Calculated properties

Calculations on Au5 Ba4 Sr1 [P4/mmm, No. 123] with rev-vdW-DF2 yield a density of states within about 0.4 eV of the Fermi level of 0.696 states/eV per atom.
Calculations on Bi2 Cu2 O4 Te2 Y1 [I4/mmm, No. 139] with r2SCAN+rVV10 yield a density of states within about 0.4 eV of the Fermi level of 0.160 states/eV per atom.
With DFT (LDA), we obtain for O12 V6 W1 [R3̄, No. 148] a density of states within about 0.4 eV of the Fermi level of 0.669 states/eV per atom, a spin polarisation near the Fermi level of 77.45 % and a largest spin moment on one atom of 1.765 μB.
With mBEEF, we obtain for TiMo3Te8 [P-6m2] a density of states within about 0.4 eV of the Fermi level of 0.257 states/eV per atom.
With AM05, we obtain for Al1 N2 Zr3 [P6₃/mmc, No. 194] a density of states within about 0.4 eV of the Fermi level of 0.451 states/eV per atom.
Calculations on a neutral Ag vacancy (next to 12 Ag) in Ag7Cu [Cmmm] (32-atom cell) with r2SCAN+D3(BJ)-ATM (remark: doubtful) yield a density of states within about 0.4 eV of the Fermi level of 0.245 states/eV per atom.
Calculations on the point defect S_Se× (site 2 of 4) in Pt2 S2 Se4 Ta1 [P3m1, No. 156] (36 atoms/cell) with r2SCAN+rVV10 yield a density of states within about 0.4 eV of the Fermi level of 0.238 states/eV per atom.
Calculations on the point defect Fe_V (site 2 of 2) in Ir3 Pt3 V2 [P6̄m2, No. 187] (site fraction 1/6) with DFT (r2SCAN) (remark: doubtful: the cells may be in different spin or electronic states, so their differences needn't come from the stated change) yield a density of states within about 0.4 eV of the Fermi level of 0.740 states/eV per atom.
Calculations on the point defect Pt_Ag in Ag2 Al8 Cu3 [Cmmm, No. 65] (site fraction 1/4) with vdW-DF-C09 yield a density of states within about 0.4 eV of the Fermi level of 0.263 states/eV per atom.
With DFT (LDA), we obtain for the point defect Pt_Zr (3-fold site) in hexagonal zirconium(II) oxide (x_Pt = 11.1%) a density of states within about 0.4 eV of the Fermi level of 0.270 states/eV per atom.
With DFT-PBEsol, we obtain for the point defect Va_O× (site 1 of 2) in O3 Ti1 V1 [R32, No. 155] (40 atoms/cell) (remark: not the ground state) a density of states within about 0.4 eV of the Fermi level of 0.567 states/eV per atom, a spin polarisation near the Fermi level of 29.45 %, a net spin moment of the cell of 13.01 μB and a largest spin moment on one atom of 1.368 μB.
With DFT (r2SCAN), we obtain for the point defect Ni_Co in Co1 Mn1 Sn4 [C2/m, No. 12] (site fraction 1/4) (remark: doubtful) a density of states within about 0.4 eV of the Fermi level of 0.431 states/eV per atom, a spin polarisation near the Fermi level of 5.13 %, a net spin moment of the cell of 0.519 μB and a largest spin moment on one atom of 3.940 μB.
Calculations on S8 Ta2 V1 W1 [Pmm2, No. 25] with HSE06+D3(BJ) yield a density of states within about 0.4 eV of the Fermi level of 0.161 states/eV per atom, a spin polarisation near the Fermi level of -2.40 % and a largest spin moment on one atom of 1.546 μB.
With DFT-PBEsol, we obtain for Cd1 Pd3 [Pm3̄m, No. 221] a density of states within about 0.4 eV of the Fermi level of 0.863 states/eV per atom.
With vdW-DF-C09, we obtain for Ge2 S1 Se1 [P3m1, No. 156] a density of states within about 0.4 eV of the Fermi level of 0.055 states/eV per atom.
With HSE12s, we obtain for the point defect Va_Pd× (site 8 of 8) in Ag1 Au2 Pd4 [P1, No. 1] (28 atoms/cell) a density of states within about 0.4 eV of the Fermi level of 0.572 states/eV per atom.